First-principles data

With PW91, we obtain for HfTi₂SiS₈ (Pmmm) (1/1 superlattice) a calculated band gap of 0.00 eV.